DFT results

Task: estimate the HSE result for RhCo3Ni2Al6(001) surface [C2/m, monoclinic] (6.1 Å film).
Answer: density of states N(E) averaged over approximately EF ± 0.2 eV 0.216 states/eV per atom, spin polarization P close to the Fermi level 35.99 % and highest spin moment of any atom 1.615 μ_B

Q: What does HSEsol give for CsSnSb [C2/m, monoclinic]?
A: The density of states N(E) averaged over approximately EF ± 0.4 eV is 0.105 states/eV per atom.

Task: estimate the SOGGA11 result for Ni6CoCu2In6 [R-3, rhombohedral] (remark: doubtful: it includes the strain energy of another functional's geometry).
Answer: ΔHf -0.02 eV per atom

Q: What does HSE give for a neutral tin-on-palladium antisite defect (Sn_Pd) (site 2 of 3) in Sr2Pd4Sn3As [P-4m2, tetragonal] (30-atom cell, from the pure elements) (remark: doubtful: it includes the strain energy of another functional's geometry)?
A: The defect formation enthalpy ΔHf is 0.99 eV.

Task: estimate the GGA-PBEsol result for TiVCrMn [P4mm, tetragonal].
Answer: elastic stiffness c13 135.5 GPa, elastic stiffness c33 359.2 GPa, elastic stiffness c44 62.49 GPa, polycrystalline Poisson's ratio ν (Hill average) 0.334, polycrystalline P-wave velocity 6.828 km/s and polycrystalline transverse sound velocity 3.408 km/s

Task: estimate the vdW-DF-cx result for MoIr2Co(100) surface [I4/mmm, tetragonal] (3.8 Å film).
Answer: net magnetic moment μ 0.48 Bohr magnetons per atom

Task: estimate the HISS result for a silicon-on-germanium substitution (Si_Ge) in hafnium germanate [P-421m, tetragonal] (1 in 4).
Answer: computed largest eigenvalue gap in the neighborhood of the Fermi level 5.688 eV and computed HOMO-LUMO gap 5.688 eV

Q: What does PBEsol+D3(BJ) give for Zn2AlNO2(100) surface [Cmc21, orthorhombic] (9.5 Å film) (remark: doubtful: it includes the strain energy of another functional's geometry)?
A: The surface energy is 1.39 J m⁻².

Task: estimate the r²SCAN result for a neutral gold vacancy defect (Vac_Au) (next to 10 Au) in BaAu11Zn [P-1, triclinic] (26-atom cell, from the pure elements).
Answer: defect formation enthalpy ΔHf 0.55 eV

Q: What does optB88-vdW give for Ti2Ir2In [P4/mbm, tetragonal]?
A: The density of states N(E) averaged over approximately EF ± 0.4 eV is 0.679 states/eV per atom.

Q: What does PET-OMat-S (machine-learned potential) give for a sodium-on-lithium substitution (Na_Li) (site 1 of 2) in wurtz-kesterite Li2ZnGeSe4 (1 in 8)?
A: The substitutional energy is 0.32 eV.

Q: What does r²SCAN give for ferrous pyrophosphate(010) surface [C2/m, monoclinic] (4.0 Å film)?
A: The electron affinity χ is 3.84 eV.

Task: estimate the GGA-PBEsol result for Ba2HgO2Br2(010) surface [C2/m, monoclinic] (10.6 Å film).
Answer: surface energy 0.47 J m⁻²

Q: What does HSE give for a (11-20) film of NiSn (about 14 Å thick)?
A: The computed energy band gap is 0.00 eV.

Q: What does GGA-PBEsol give for ordered Hf2Ge0.5Si0.5(101) surface [P4/mcc, tetragonal] (6.1 Å film)?
A: The vacuum work function is 3.51 eV.

Q: What does GGA-PBEsol give for a neutral rhodium-on-iridium antisite defect (Rh_Ir) in Nb2IrRh [P4/mmm, tetragonal] (32-atom cell, from the pure elements)?
A: The defect formation enthalpy ΔHf is 0.22 eV.